Compound & Space group & System & Theory & Remark & Result \\
\hline
ordered TiMoS₂.₅Te₁.₅ & P3m1 & neutral S vacancy (site 3 of 5), 36-atom cell, μi = μi(pure element) & hybrid DFT (HSE06) & doubtful: it includes the strain energy of another functional's geometry & defect formation energy 0.9 eV \\
Zr₂ZnC(001) & Cmcm & 9.1 Å thick & DFT (r2SCAN) & - & surface energy 1.7 J/m2 \\
Ba2Pt2In & C2/c & - & MACE-MPA-0 (machine-learned potential) & - & Hill-averaged shear modulus GH 19.53 GPa; E_VRH 51.69 GPa; isotropic Poisson ratio (VRH) 0.323; longitudinal sound speed in the polycrystalline material 2.879 km/s; polycrystalline transverse sound velocity 1.472 km/s; θD from the mean sound velocity 160.3 K \\
VCrFe₂ & F-43m & Ru at the Fe position (next to 4 Cr and 4 Fe), 12.5% Ru doping & PBEsol+DMFT & - & largest paramagnetic-state d-shell local moment at long times 1.523 Bohr magnetons; highest instantaneous on-site magnetic moment of the d electrons 2.214 Bohr magnetons \\